Simulation summary

formula	symmetry	system	theory	remark	E$_{surf}$ [J m⁻²]
MoCoB	Pnma, no. 62	(001) surface plane, no spin	r2SCAN	-	3.7
Ti$_{3}$Ta$_{2}$C$_{4}$	C2/m, no. 12	(001) surface plane	r2SCAN	-	2.7
Cu2CdGeTeSe3	Cm	(100) surface	r²SCAN+rVV10	may be polar	0.6
Y$_{6}$Bi$_{17}$NbO$_{36}$	P1, no. 1	(101) surface plane	r2SCAN	perhaps lowered by a distortion	0.6
Mn$_{6}$AlSi	C2/m, no. 12	(11-2) surface plane	r2SCAN	-	1.9
Hf$_{4}$AlP	I422, no. 97	(321) surface plane	r²SCAN+rVV10	-	2.5
YGa3N4	Cm	(11-1) surface	r2SCAN	-	1.2
MgP$_{2}$	P4$_{1}$2$_{1}$2, no. 92	(001) surface plane	r2SCAN	-	0.6
BaHf$_{7}$AsO$_{16}$	P1, no. 1	(2-12) surface plane	r2SCAN	-	0.9
LaIn$_{7}$Se$_{20}$	Cm, no. 8	(100) surface plane	r²SCAN+rVV10	-	0.2
NaTl3Se4	P2/c	(111) surface	r²SCAN+rVV10	-	0.4
Mg$_{8}$NbPd$_{40}$Sb$_{7}$	I4/mmm, no. 139	(110) surface plane	r2SCAN	-	1.4